Computed values

Calculations on AlIn3Ga6P10 (P1) with DFT-PBEsol yield an electron band mass of 0.11 m0.

With rVV10+SOC, we obtain for CrSeBr (Pmmn) a net magnetization of 1.00 μB per atom.

Calculations on RuRhTe4 (P21/c) with MACE-MPA-0 (machine-learned potential) yield an E_form of -0.42 eV/atom.

With HISS, we obtain for the (111) surface of Cs2UBr6 (Fm-3m) (12.7 Å film) a net magnetization of 0.22 μB per atom.